Calculated properties

amorphous oxide with a metal composition of In:Ga:Zn = 5:1:3, O atom (bonded to 2 In and 1 Zn; to 3 In and 1 Zn without the defect; 3.44 Å from the defect) at an O vacancy (charge +2; the missing O was bonded to 3 In and 1 Zn; nearest metals Zn at 2.1 Å, In at 2.5 Å, In at 2.6 Å, In at 2.8 Å and Zn at 3.1 Å) / LAK on r2SCAN geometries (remark: such values missed their lab check; a learned potential made the glass; includes a lasting rearrangement of the glass) / ¹⁷O quadrupolar coupling constant C_Q 4.10 MHz
a-GaZnO (Ga:Zn = 2:1), O atom (bonded to 3 Ga; 3.03 Å from the defect) at an O vacancy holding two H (charge +2; as one H on metal and a hydroxyl; the missing O was bonded to 2 Ga and 1 Zn; nearest metals Ga at 1.8 Å, Ga at 1.9 Å, Zn at 3.2 Å, Ga at 3.4 Å and Ga at 3.5 Å) / DFT (r2SCAN) (remark: such values missed their lab check; a learned potential made the glass) / ¹⁷O quadrupolar coupling constant C_Q -4.37 MHz / η_Q 0.80
amorphous oxide with a metal composition of In:Ga:Zn = 3:1:1, O atom (bonded to 3 In and 1 Zn; 2.99 Å from the defect) at an O vacancy (charge +2; the missing O was bonded to 1 In and 2 Ga; nearest metals Ga at 2.1 Å, Ga at 2.2 Å, In at 2.8 Å, In at 3.4 Å and In at 3.5 Å) / HSE06 on r2SCAN geometries (remark: such values missed their lab check; a learned potential made the glass) / ¹⁷O quadrupolar coupling constant C_Q 3.98 MHz
a-GaZnO (Ga:Zn = 5:1), O atom (bonded to 3 Ga; 3.02 Å from the defect) at an O vacancy holding one H (charge -1; as H on metal; the missing O was bonded to 2 Ga and 1 Zn; nearest metals Ga at 1.6 Å, Ga at 1.6 Å, Zn at 2.3 Å, Ga at 2.9 Å and Ga at 3.1 Å) / DFT (r2SCAN) (remark: such values missed their lab check; a learned potential made the glass; metals trap two of the electrons) / ¹⁷O quadrupolar coupling constant C_Q 6.08 MHz / η_Q 0.37
a-GaZnO (Ga:Zn = 1:1), O atom (bonded to 1 Ga and 3 Zn at 1.87 to 2.03 Å), pristine, quenched model 5 / HSE06 on r2SCAN geometries (remark: such values missed their lab check; a learned potential made the glass) / ¹⁷O quadrupolar coupling constant C_Q -1.26 MHz
amorphous oxide with a metal composition of In:Ga:Zn = 2:3:1, O atom (bonded to 1 In, 1 Ga and 1 Zn; 2.84 Å from the defect) at interstitial H (charge -1; as H on metal; nearest metals In at 1.7 Å, Zn at 2.7 Å, Zn at 2.9 Å, Ga at 3.3 Å and Ga at 3.8 Å) / DFT (r2SCAN) (remark: such values missed their lab check; a learned potential made the glass; usually not the lowest form at this charge; includes a lasting rearrangement of the glass) / ¹⁷O quadrupolar coupling constant C_Q 4.47 MHz / η_Q 0.35
amorphous oxide with a metal composition of In:Ga:Zn = 5:1:6, O atom (bonded to 3 In and 1 Zn; 2.71 Å from the defect) at an O vacancy (charge +2; the missing O was bonded to 2 In and 2 Zn; nearest metals In at 2.2 Å, Zn at 2.5 Å, Zn at 2.5 Å, Zn at 2.9 Å and Zn at 3.2 Å) / LAK on r2SCAN geometries (remark: such values missed their lab check; a learned potential made the glass; includes a lasting rearrangement of the glass) / ¹⁷O quadrupolar coupling constant C_Q 2.11 MHz
amorphous Ga-Zn oxide (Ga:Zn = 1:2), O atom (bonded to 1 Ga and 3 Zn at 1.86 to 2.11 Å), defect-free, quenched sample 3 / HSE06 on r2SCAN geometries (remark: such values missed their lab check; a learned potential made the glass; the sign means little, as η is near 1) / ¹⁷O quadrupolar coupling constant C_Q -3.51 MHz
a-InZnO (In:Zn = 5:1), O atom (bonded to 4 In; 3.97 Å from the defect) at an O vacancy (charge +2; the missing O was bonded to 4 In; nearest metals In at 2.2 Å, In at 2.2 Å, In at 2.4 Å, In at 2.4 Å and In at 3.0 Å) / LAK on r2SCAN geometries (remark: such values missed their lab check; a learned potential made the glass; the sign means little, as η is near 1) / ¹⁷O quadrupolar coupling constant C_Q 1.90 MHz
amorphous In-Ga oxide (In:Ga = 1:2), O atom (bonded to 3 Ga; 3.55 Å from the defect) at an O vacancy holding one H (charge +1; as H on metal; the missing O was bonded to 1 In and 2 Ga; nearest metals Ga at 1.9 Å, In at 2.2 Å, Ga at 2.3 Å, Ga at 3.1 Å and Ga at 3.7 Å) / LAK on r2SCAN geometries (remark: such values missed their lab check; a learned potential made the glass) / ¹⁷O quadrupolar coupling constant C_Q 3.84 MHz
amorphous oxide with a metal composition of In:Ga:Zn = 2:1:3, O atom (bonded to 1 In, 1 Ga and 2 Zn at 1.84 to 2.22 Å), pristine, quenched model 6 / HSE06 on r2SCAN geometries (remark: such values missed their lab check; a learned potential made the glass) / ¹⁷O quadrupolar coupling constant C_Q -2.56 MHz
amorphous oxide with a metal composition of In:Ga:Zn = 3:2:1, O atom (bonded to 2 In and 1 Ga; 2.87 Å from the defect) at interstitial H (charge -1; as H on metal; nearest metals Zn at 1.7 Å, In at 2.0 Å, Ga at 3.0 Å, In at 3.3 Å and Zn at 3.4 Å) / HSE06 on r2SCAN geometries (remark: such values missed their lab check; a learned potential made the glass; usually not the lowest form at this charge; includes a lasting rearrangement of the glass) / ¹⁷O quadrupolar coupling constant C_Q 5.15 MHz
a-InGaO (In:Ga = 2:1), O atom (bonded to 2 In and 1 Ga at 1.87 to 2.16 Å), pristine, quenched model 4 / DFT (r2SCAN) (remark: such values missed their lab check; a learned potential made the glass) / ¹⁷O quadrupolar coupling constant C_Q 2.11 MHz / η_Q 0.69
amorphous In-Ga-Zn oxide (In:Ga:Zn = 2:1:2), O atom (bonded to 2 In and 2 Zn; to 1 In and 2 Zn without the defect; 2.98 Å from the defect) at an O vacancy (charge +2; the missing O was bonded to 1 In and 3 Zn; nearest metals Zn at 1.9 Å, Zn at 2.4 Å, Zn at 2.4 Å, In at 2.6 Å and Zn at 3.1 Å) / DFT (r2SCAN) (remark: such values missed their lab check; a learned potential made the glass) / ¹⁷O quadrupolar coupling constant C_Q -2.62 MHz / η_Q 0.64
a-InZnO (In:Zn = 1:2), O atom (bonded to 1 In and 3 Zn; 3.23 Å from the defect) at an O vacancy with one H 2.6 Å away (charge -1; as H on metal; the missing O was bonded to 2 In and 1 Zn; the metals nearest to the vacant site are Zn at 1.7 Å, In at 1.7 Å, In at 1.9 Å, In at 3.2 Å and Zn at 3.7 Å) / DFT (r2SCAN) (remark: such values missed their lab check; a learned potential made the glass; metals trap two of the electrons, and in HSE06 such forms are almost never as stable as charge +1) / ¹⁷O quadrupolar coupling constant C_Q 2.38 MHz / η_Q 0.42
a-InGaO (In:Ga = 1:5), O atom (bonded to 3 Ga; 3.64 Å from the defect) at interstitial H (charge -1; as a hydroxyl; nearest metals Ga at 2.5 Å, Ga at 2.5 Å, Ga at 2.6 Å, Ga at 2.6 Å and Ga at 3.0 Å) / LAK on r2SCAN geometries (remark: such values missed their lab check; a learned potential made the glass; metals trap two of the electrons, and in HSE06 such forms are almost never as stable as charge +1) / ¹⁷O quadrupolar coupling constant C_Q 4.90 MHz